TiAuZnAl in Pmmm / PET-OMAD-S (machine-learned potential) / formation enthalpy -0.41 eV/atom